harmonic transition-state theory on optB88-vdW//rev-vdW-DF2 predicts that the reaction Rh(acac)(cod)* → Rh(cod)* + acac* on Rh(211) precovered with 7.9 NH per nm² (1.78 nm² cell, acac: acetylacetonate, cod: 1,5-cyclooctadiene) (remark: the same calculation in rev-vdW-DF2 missed its lab check on clean surfaces' barriers; may be too fast, as any rise to the separated fragments isn't counted) has a log10 of the forward rate coefficient in s⁻¹ at 200 °C of 2.9, a log10 of the forward rate coefficient in s⁻¹ at 300 °C of 4.7 and a log10 of the forward rate coefficient in s⁻¹ at 400 °C of 6.0.
harmonic transition-state theory on rev-vdW-DF2 predicts that the reaction IrF6* → IrF5* + F* on Ir(211) precovered with 3.7 B per nm² (1.09 nm² cell) (remark: this method missed its lab check on clean surfaces' barriers; may be too fast, as any rise to the separated fragments isn't counted; further bonds break past the saddle) has a log10 of the forward rate coefficient in s⁻¹ at 200 °C of 12.2, a log10 of the forward rate coefficient in s⁻¹ at 300 °C of 12.4, a log10 of the forward rate coefficient in s⁻¹ at 400 °C of 12.6 and a log10 γ at 300 °C, γ = reaction probability per gas-surface collision of 0.0.
harmonic transition-state theory on optB88-vdW//rev-vdW-DF2 predicts that the reaction CHCHC* → CHCC* + H* on Si-terminated ZrSi2(021) (axes c < a < b) (remark: the same calculation in rev-vdW-DF2 missed its lab check on barriers; a much lower path may exist) has a log10 of the forward rate coefficient in s⁻¹ at 200 °C of -1.3, a log10 of the forward rate coefficient in s⁻¹ at 300 °C of 1.3, a log10 of the forward rate coefficient in s⁻¹ at 400 °C of 3.1 and a lg(k_rev/s⁻¹) at 300 °C, site-normalised, unit coverages of 1.7.
harmonic transition-state theory on rev-vdW-DF2 predicts that (CH3)3CNH2(a) → (CH3)3CNH(a) + H(a) on HfN(100)-Hf/N (remark: this method missed its lab check on barriers; the barrier may be too low, as DFT didn't follow the whole path) has a log10 of the forward rate coefficient in s⁻¹ at 200 °C of 3.6, a log10 of the forward rate coefficient in s⁻¹ at 300 °C of 5.2, a log10 of the forward rate coefficient in s⁻¹ at 400 °C of 6.3, a lg(k_rev/s⁻¹) at 300 °C, site-normalised, unit coverages of -0.2 and a log10 γ at 300 °C, γ = reaction probability per gas-surface collision of -1.2.
harmonic transition-state theory on RPBE//rev-vdW-DF2 gives *RuCl2(CO)3 + *H → *RuCl(CO)3 + *HCl on Ru(0001) (remark: the path's real top is probably higher; only an estimate, as no saddle converged) a log10 of the forward rate constant in site⁻¹ s⁻¹ at 200 °C and unit coverages of -3.2, a log10 of the forward rate constant in site⁻¹ s⁻¹ at 300 °C and unit coverages of -0.3 and a log10 of the forward rate constant in site⁻¹ s⁻¹ at 400 °C and unit coverages of 1.7.
harmonic transition-state theory on r2SCAN+rVV10//rev-vdW-DF2 predicts that the elementary step SiHCl3* → SiHCl2* + Cl* on Mo3Si(110) (Si termination) with CO pre-adsorbed at 3.0 per nm² (1.35 nm² cell) (remark: the same calculation in rev-vdW-DF2 missed its lab check on clean surfaces' barriers; DFT didn't follow the whole path) has a log10 of the forward rate coefficient in s⁻¹ at 200 °C of 10.8, a log10 of the forward rate coefficient in s⁻¹ at 300 °C of 11.0, a log10 of the forward rate coefficient in s⁻¹ at 400 °C of 11.1 and a lg(k_rev/s⁻¹) at 300 °C, site-normalised, unit coverages of 3.9.
harmonic transition-state theory on optB88-vdW//rev-vdW-DF2 predicts that CH3C(CH3)C(CH3)CH3(a) → CH3C(CH2)C(CH3)CH3(a) + H(a) on RuAl(110)-Al/Ru (remark: the same calculation in rev-vdW-DF2 missed its lab check on barriers) has a log10 of the forward rate coefficient in s⁻¹ at 200 °C of 8.4, a log10 of the forward rate coefficient in s⁻¹ at 300 °C of 9.1, a log10 of the forward rate coefficient in s⁻¹ at 400 °C of 9.6, a lg(k_rev/s⁻¹) at 300 °C, site-normalised, unit coverages of 4.1 and a log10 γ at 300 °C, γ = reaction probability per gas-surface collision of -0.2.
harmonic transition-state theory on r2SCAN+rVV10//rev-vdW-DF2 predicts that the reaction TiCpCl3* → TiCl3* + (Cp)* on Si/Ti-terminated Ti5Si3(0001) (remark: the same calculation in rev-vdW-DF2 missed its lab check on barriers; run without spin, with rev-vdW-DF2's change with spin added; the program warned about an electronic state; it probably has a faster way to split; the saddle is mainly another motion than the bond's breaking) has a log10 of the forward rate coefficient in s⁻¹ at 200 °C of -0.9, a log10 of the forward rate coefficient in s⁻¹ at 300 °C of 1.6, a log10 of the forward rate coefficient in s⁻¹ at 400 °C of 3.4, a lg(k_rev/s⁻¹) at 300 °C, site-normalised, unit coverages of -15.2 and a log10 γ at 300 °C, γ = reaction probability per gas-surface collision of 0.0.
harmonic transition-state theory on rev-vdW-DF2 predicts that the reaction HCl* → Cl* + H* on Ru/Si-terminated CsCl-type RuSi(110) precovered with 3.1 Cl per nm² (0.97 nm² cell) (remark: this method missed its lab check on clean surfaces' barriers; an adsorbed state may be short-lived) has a log10 of the forward rate coefficient in s⁻¹ at 200 °C of 12.6, a log10 of the forward rate coefficient in s⁻¹ at 300 °C of 12.5 and a log10 of the forward rate coefficient in s⁻¹ at 400 °C of 12.5.
harmonic transition-state theory on RPBE//rev-vdW-DF2 gives the reaction Pt(Cp)* + H* → Pt* + CpH* on Pt(111) (remark: the saddle is only one stage's, and another may be higher; DFT didn't follow the whole path) a log10 of the forward rate constant in site⁻¹ s⁻¹ at 200 °C and unit coverages of 0.0, a log10 of the forward rate constant in site⁻¹ s⁻¹ at 300 °C and unit coverages of 2.3, a log10 of the forward rate constant in site⁻¹ s⁻¹ at 400 °C and unit coverages of 3.9 and a lg(k_rev/s⁻¹) at 300 °C, site-normalised, unit coverages of 12.4.
harmonic transition-state theory on optB88-vdW//rev-vdW-DF2 gives the decomposition of Ni(CH2CHCH2)2* to Ni(CH2CHCH2)* + CH2CHCH2* on CH2CHCH2-covered Al/Ni-terminated NiAl(110) at 2.1 CH2CHCH2/nm² (0.94 nm² cell) (remark: the same calculation in rev-vdW-DF2 missed its lab check on clean surfaces' barriers; may be too fast, as any rise to the separated fragments isn't counted) a log10 of the forward rate coefficient in s⁻¹ at 200 °C of 10.4, a log10 of the forward rate coefficient in s⁻¹ at 300 °C of 11.0, a log10 of the forward rate coefficient in s⁻¹ at 400 °C of 11.4 and a log10 of the reactive sticking coefficient at 300 °C, neglecting site blocking by the layer of -0.1.
harmonic transition-state theory on r2SCAN+rVV10//rev-vdW-DF2 predicts that the reaction Ni(PF3)3* → Ni(PF3)2* + PF3* on Ni/Si-terminated NiSi(010) (axes b < a < c) (remark: the same calculation in rev-vdW-DF2 missed its lab check on barriers; the surface itself rearranges) has a log10 of the forward rate coefficient in s⁻¹ at 200 °C of 11.4, a log10 of the forward rate coefficient in s⁻¹ at 300 °C of 11.5 and a log10 of the forward rate coefficient in s⁻¹ at 400 °C of 11.6.
harmonic transition-state theory on r2SCAN+rVV10//rev-vdW-DF2 gives the reaction Mo((CH3)3CN)2Cl2* → Mo(CH3C(CH2)(CH3)N)((CH3)3CN)Cl2* + H* on Mo(110) precovered with 3.4 C2H5 per nm² (1.75 nm² cell) (remark: the same calculation in rev-vdW-DF2 missed its lab check on clean surfaces' barriers; it may split as it lands; may be too fast, as any rise to the separated fragments isn't counted) a log10 of the forward rate coefficient in s⁻¹ at 200 °C of 8.4, a log10 of the forward rate coefficient in s⁻¹ at 300 °C of 9.1 and a log10 of the forward rate coefficient in s⁻¹ at 400 °C of 9.6.
harmonic transition-state theory on r2SCAN+rVV10//rev-vdW-DF2 predicts that the reaction MoOCl4* + SiCl3* → MoOCl3* + SiCl4* on Mo/Si-terminated tetragonal MoSi2(110) (remark: the same calculation in rev-vdW-DF2 missed its lab check on barriers) has a log10 of the forward rate constant in site⁻¹ s⁻¹ at 200 °C and unit coverages of 6.3, a log10 of the forward rate constant in site⁻¹ s⁻¹ at 300 °C and unit coverages of 7.4, a log10 of the forward rate constant in site⁻¹ s⁻¹ at 400 °C and unit coverages of 8.2 and a lg(k_rev/s⁻¹) at 300 °C, site-normalised, unit coverages of 4.6.
harmonic transition-state theory on optB88-vdW//rev-vdW-DF2 predicts that TiBr4_ads + H_ads → TiBr3_ads + HBr_ads on the Si-terminated C54-TiSi2(111) surface pre-covered by 17.6 hydrogen atoms per square nanometre (1.36 nm² cell) (remark: the same calculation in rev-vdW-DF2 missed its lab check on clean surfaces' barriers; the surface itself rearranges; an adsorbed state may be short-lived; the layer has a lower arrangement that the search missed; the barrier may be too high, as the path starts above the reactants' lowest state; the layer rearranges into a higher form than its reference, and a lower one may exist; the search may have missed a lower arrangement of the layer; may include a further rebuilding of the surface; the path's real top is probably higher; only an estimate, as no saddle converged; may be too fast, as any rise to the separated fragments isn't counted) has a log10 of the forward rate constant in site⁻¹ s⁻¹ at 200 °C and unit coverages of -11.8, a log10 of the forward rate constant in site⁻¹ s⁻¹ at 300 °C and unit coverages of -7.4 and a log10 of the forward rate constant in site⁻¹ s⁻¹ at 400 °C and unit coverages of -4.4.
harmonic transition-state theory on RPBE//rev-vdW-DF2 predicts that dissociation of adsorbed Si(CH3)2 into adsorbed SiCH3 and CH3 on Al/Cu-terminated η2-CuAl(001) (axis setting b < c < a) has a log10 of the forward rate coefficient in s⁻¹ at 200 °C of 3.0, a log10 of the forward rate coefficient in s⁻¹ at 300 °C of 4.7, a log10 of the forward rate coefficient in s⁻¹ at 400 °C of 5.9 and a lg(k_rev/s⁻¹) at 300 °C, site-normalised, unit coverages of 0.4.